Simulation summary

crystal; space group; functional; logarithmic volume derivative of the magnetic moment; K [GPa]
Fe6CoPt; P4/mmm; DFT-r2SCAN; 0.41; 199
Mn5Ga3; Cmmm; DFT-r2SCAN; 0.97; 78.4
Y6TiBi2; P-62m; r2SCAN+rVV10; 0.42; 55.1
Fe2Pd2Au; C2/m; DFT-r2SCAN; 0.30; 168